DFT results

With r2SCAN, we obtain for a Zn atom (bonded to 4 O at 1.94 to 1.98 Å) in amorphous oxide with a metal composition of In:Ga:Zn = 5:1:3 (melt-quench model no. 4, without defects) (remark: such values missed their lab check; a learned potential made the glass) a C_Q (e²qQ/h) of ⁶⁷Zn of 16.6 MHz and an EFG asymmetry parameter η of 0.82.
Calculations on a Zn atom (bonded to 4 O; 2.19 Å from the defect) at interstitial H (charge -1; as a hydroxyl; nearest metals Zn at 2.2 Å, In at 2.4 Å, In at 2.6 Å, Ga at 2.7 Å and Zn at 3.2 Å) in amorphous oxide with a metal composition of In:Ga:Zn = 4:1:1 with LAK on r2SCAN geometries (remark: such values missed their lab check; a learned potential made the glass; the structure isn't a minimum in HSE06; metals trap two of the electrons, and in HSE06 such forms are almost never as stable as charge +1; includes a lasting rearrangement of the glass) yield a C_Q (e²qQ/h) of ⁶⁷Zn of 26.9 MHz.
With HSE06 on r2SCAN geometries, we obtain for a Zn atom (neighbours O at 1.93, 2.00 and 2.02 Å; H at 1.69 Å; nearest metal Zn at 3.06 Å; 1.69 Å from the defect) at an O vacancy holding one H (charge +1; as H on metal; the missing O was bonded to 3 In and 1 Zn; nearest metals Zn at 2.1 Å, In at 2.1 Å, In at 2.6 Å, In at 3.1 Å and In at 3.2 Å) in amorphous In-Zn oxide (In:Zn = 1:2) (remark: such values missed their lab check; a learned potential made the glass) a C_Q (e²qQ/h) of ⁶⁷Zn of 19.4 MHz and an EFG asymmetry parameter η of 0.61.
With HSE06 on r2SCAN geometries, we obtain for a Zn atom (bonded to 4 O; to 5 O without the defect; 2.38 Å from the defect) at an O vacancy (charge 0; the missing O was bonded to 1 In and 3 Zn; nearest metals Zn at 1.7 Å, Zn at 1.9 Å, In at 2.2 Å, Zn at 2.4 Å and Zn at 3.1 Å) in amorphous In-Zn oxide (In:Zn = 1:3) (remark: such values missed their lab check; a learned potential made the glass; it may ionize in a larger cell; the sign means little, as η is near 1) a C_Q (e²qQ/h) of ⁶⁷Zn of -24.7 MHz.